Simulation summary

LC-ωPBE-D3(BJ)/SMD//B3LYP-D4 gives HF-mediated In–N bond scission in the InN model cluster In(OH)2(H2O)-NH2 in water (3 additional explicit H₂O, etchant at 1 mol L⁻¹, path starting with binding of the new group at the metal center) (remark: this method missed its lab check; the metal has fewer neighbors than in many solids, so may react far more easily than its film; the metal may hold too few waters; ωB97M-V's barriers on metals are below measured ones) a Gibbs free energy of activation ΔG‡ at 25 °C for the greatest climb from the reactants or any previously reached minimum of 50.8 kJ/mol and a log10(k_Eyring/s⁻¹) per bond at 25 °C with 1 mol/L etchant of 3.9.
LC-ωPBE-D3(BJ)/SMD//B3LYP-D4 gives the aqueous cleavage of the P-O bond of PO(OH)2-OPO(OH)2 (a cluster model of phosphosilicate glass) by water (3 further explicit waters, in pure water, direct path with no adduct) (remark: this method missed its lab check) a Gibbs free energy of activation ΔG‡ at 25 °C for the greatest climb from the reactants or any previously reached minimum of 101.9 kJ/mol and a log10 of the Eyring rate constant per bond (s⁻¹) in pure water at 25 °C of -5.1.
r2SCAN-D4/SMD//B3LYP-D4 gives the aqueous oxidation of the Si-Si bond of SiH(SiH3)(OH)-SiH3 (a cluster model of silicon) by H2O2 (3 further explicit waters, etchant at 1 mol/L, an alternative to the lowest path found, multistep oxidation) (remark: this method missed its lab check) a Gibbs free energy of activation ΔG‡ at 25 °C for the greatest climb from the reactants or any previously reached minimum of 61.2 kJ/mol.
ωB97M-V/C-PCM//B3LYP-D4 gives the aqueous cleavage of the B-O bond of B(OH)2-OSi(OH)3 (a cluster model of borosilicate glass) by acid hydrolysis with H3O⁺ (3 further explicit waters, etchant at 1 mol/L, an alternative to the lowest path found, associative path) (remark: this method missed its lab check; probably too high, as the hydronium must stay beside the bond) a Gibbs free energy of activation ΔG‡ at 25 °C for the greatest climb from the reactants or any previously reached minimum of 81.6 kJ/mol.
ωB97M-V/C-PCM//B3LYP-D4 gives cleavage of the Ga–O bond by the oxygen atom of NH2OH in a Ga(OH)2(H2O)-OGa(OH)2(H2O) cluster representing Ga2O3 in water (3 additional explicit H₂O, etchant at 1 mol L⁻¹, path starting with binding of the new group at the metal center) (remark: this method missed its lab check; the metal has fewer neighbors than in many solids, so may react far more easily than its film; the metal may hold too few waters; ωB97M-V's barriers on metals are below measured ones; forms with a further bridge, which can be much lower, were left out) a Gibbs free energy of activation ΔG‡ at 25 °C for the greatest climb from the reactants or any previously reached minimum of 44.0 kJ/mol and a log10(k_Eyring/s⁻¹) per bond at 25 °C with 1 mol/L etchant of 5.1.
LC-ωPBE-D3(BJ)/SMD//B3LYP-D4 predicts that the aqueous cleavage of the Si-O bond of SiH-O at a corner of the cage Si4O6, whose other corners bear H (a cluster model of hydrogen silsesquioxane) by water (3 additional explicit water molecules, pure water, associative pathway, not the lowest one found) (remark: this method missed its lab check; rough, as a constrained structure stands in for a saddle) has a Gibbs free energy of activation ΔG‡ at 25 °C for the greatest climb from the reactants or any previously reached minimum of 59.7 kJ/mol.
LC-ωPBE-D3(BJ)/SMD//B3LYP-D4 gives Ge–H cleavage of GeH(GeH3)2-H by HF2⁻ (germanium cluster model, aqueous) (4 extra explicit H2O, [etchant] = 1 M, direct route, no adduct) (remark: this method missed its lab check; ωB97M-V's barriers for Ge and SiGe are far above those from measured etch rates) a Gibbs free energy of activation ΔG‡ at 25 °C for the greatest climb from the reactants or any previously reached minimum of 137.3 kJ/mol and a log10(k_Eyring/s⁻¹) per bond at 25 °C with 1 mol/L etchant of -11.3.
r2SCAN-D4/SMD//B3LYP-D4 predicts that H3O⁺-mediated Si–O bond hydrolysis in SiF3–OSi(OH)F2 (SiO2 cluster model) in aqueous solution (3 extra explicit H2O, [etchant] = 1 M, second alternative to the lowest path found, associative) (remark: this method missed its lab check; probably too high, as the hydronium must stay beside the bond) has a Gibbs free energy of activation ΔG‡ at 25 °C for the greatest climb from the reactants or any previously reached minimum of 71.4 kJ/mol.
r2SCAN-D4/SMD//B3LYP-D4 predicts that the aqueous oxidation of the Ge-Si bond of GeH-Si at a corner of a ten-atom cage cut from silicon and capped with H, as on a (111) face, with Si elsewhere (a cluster model of SiGe) by peracetic acid (with 3 extra explicit solvent waters and 1 molar etchant, an alternative (concerted oxidation) to the lowest-lying pathway found) (remark: this method missed its lab check; ωB97M-V's barriers for Ge and SiGe are far above those from measured etch rates) has a Gibbs free energy of activation ΔG‡ at 25 °C for the greatest climb from the reactants or any previously reached minimum of 73.5 kJ/mol.
ωB97M-V/SMD//B3LYP-D4 predicts that the aqueous cleavage of the Zr-N bond of ZrF3-NHZr(OH)3 (a cluster model of the oxidised surface of a nitride of Zr) by OH⁻ (3 further explicit waters, etchant at 1 mol/L, hydrolysis) (remark: this method missed its lab check; the metal has fewer neighbors than in many solids, so may react far more easily than its film; the metal may hold too few waters; ωB97M-V's barriers on metals are below measured ones; forms with a further bridge, which can be much lower, were left out) has a Gibbs free energy of activation ΔG‡ at 25 °C for the greatest climb from the reactants or any previously reached minimum of 44.2 kJ/mol and a log10(k_Eyring/s⁻¹) per bond at 25 °C with 1 mol/L etchant of 5.0.
DLPNO-CCSD(T)/CBS//B3LYP-D4 plus ωB97M-V/SMD solvation gives HF2⁻ attack on a SiF3-OSi(OH)3 cluster representing SiO2 with Si–O bond rupture in aqueous medium (1 M etchant, 3 more waters treated explicitly, associative channel) (remark: this method missed its lab check) a Gibbs free energy of activation ΔG‡ at 25 °C for the greatest climb from the reactants or any previously reached minimum of 27.4 kJ/mol and a log10(k_Eyring/s⁻¹) per bond at 25 °C with 1 mol/L etchant of 8.0.
ωB97M-V/C-PCM//B3LYP-D4 predicts that the cleavage of the Si–H bond in the Si(GeH3)(SiH3)(OH)–H cluster model of SiGe by OH⁻ in aqueous solution (1 M etchant, 3 more waters treated explicitly, associative channel) (remark: this method missed its lab check) has a Gibbs free energy of activation ΔG‡ at 25 °C for the greatest climb from the reactants or any previously reached minimum of 47.7 kJ/mol and a log10(k_Eyring/s⁻¹) per bond at 25 °C with 1 mol/L etchant of 4.4.